Simulation summary

C interstitial near the nitrided SiO₂/4H-SiC interface on the polar faces (1.2 Å into the amorphous SiO2 from interface 1, the Si face, (0001), of 4H-SiC against nitrided SiO2, bonded to 1 C + 1 H at charge +2, bonded to 1 C + 1 H + 2 Si at charge -2) was studied in TASK (remark: one site in one model; the defect moves or rebonds away from this site; the same calculation in HSE06 missed its lab check), where its (+1/0) charge transition level above the VBM of 4H-SiC equals 0.60 eV and its (0/-2) charge transition level above the VBM of 4H-SiC equals 2.79 eV.